{"formula": "Al₄AuCaGe₂", "sg": "R3̄m", "xc": "r2SCAN", "elastic shear modulus [GPa]": 47.1, "elastic modulus (E) [GPa]": 117, "lateral contraction ratio ν": 0.24, "ρ_calc [g cm⁻³]": 5.02, "bulk modulus −V(∂P/∂V) [GPa]": 75.5, "universal anisotropy index A^U": 0.34}
{"formula": "ZnTa₃", "sg": "P4/mmm", "xc": "r2SCAN", "CIE 1976 lightness": 79, "a* coordinate in CIELAB color space": 2, "CIELAB yellow-blue coordinate b*": 4, "CIELAB chroma C*": 5}
{"formula": "CdCm₆Si₂S₁₄", "sg": "P3", "xc": "r2SCAN", "mean Bader charge on cadmium atoms [e]": 0.92, "Bader partial charge averaged over Cm sites [e]": 1.90, "mean Bader charge on silicon atoms [e]": 2.71, "mean Bader charge on sulfur atoms [e]": -1.27}
{"formula": "LaCu4Ga", "sg": "F-43m", "xc": "r2SCAN", "electron effective mass [m_e]": 0.76}